{"compound": "amorphous Si3N4 with 4.3 NH2 and 4.3 NH per nm²", "system": "reaction [CH3O3S]* + MoCl5 → Cl* + [CH3O3S]MoCl4 at a full inhibitor layer of methanesulfonic acid (bound by MeSO3H + NH2* → CH3SO3* + NH3; 3.4 per nm²), less one molecule per cell,, 1.16 nm² cell, gas at 10 Pa", "method": "transition-state theory on optB88-vdW//r²SCAN+rVV10", "remark": "not checked against measurements; from a constrained structure, not a true saddle; its edge-sharing tetrahedra may be unusually reactive; one patch of a glass that a learned potential made; the slab has a lower form; with estimated vibrations", "log10 of the site-normalized net reaction rate in s⁻¹ at 250 °C, with competing channels neglected": -18.8, "log10 of the site-normalized net reaction rate in s⁻¹ at 400 °C, with competing channels neglected": -15.1, "log10 of the site-normalized net reaction rate in s⁻¹ at 550 °C, with competing channels neglected": -12.7}